CuNiO₂ (space group C2/m)
functional: DFT (r2SCAN)
remark: doubtful
shortest distance from Cu to its first shell of neighbours: 1.965 Å
longest distance from Cu to its first shell of neighbours: 1.965 Å

PdCu₂ (space group C2/m)
functional: DFT (r2SCAN)
shortest distance from Cu to its first shell of neighbours: 2.552 Å
longest distance from Cu to its first shell of neighbours: 2.694 Å